Computed values

formula; functional; remark; result
gas-phase reaction NHNH → NHN + H; RPBE//PBE0-D3(BJ); not checked against measurements; molar reaction enthalpy at 298 K 239.2 kJ/mol
gas-phase reaction Al(CH3)ClF → Al(CH3)F + Cl; ωB97M-V//PBE0-D3(BJ); not checked against measurements; molar reaction enthalpy at 298 K 507.3 kJ/mol
gas-phase reaction SiH3(NiPr2) + HF → SiH3F + HNiPr2; ωB97M-V//PBE0-D3(BJ); not checked against measurements; "enthalpy change of the reaction at 298 K -86.1 kJ/mol; free energy change ΔG for the reaction at 298 K, 1 bar -92 kJ/mol; free energy change ΔG for the reaction at 500 K, 1 bar -96 kJ/mol; free energy change ΔG for the reaction at 700 K, 1 bar -99 kJ/mol"
addition reaction WOF4 + CH3OH → W(CH3O)(OH)F4 in the gas phase; r2SCAN-D4//ωB97X-D3(BJ); not checked against measurements; ΔH of reaction at 298 K -67.5 kJ/mol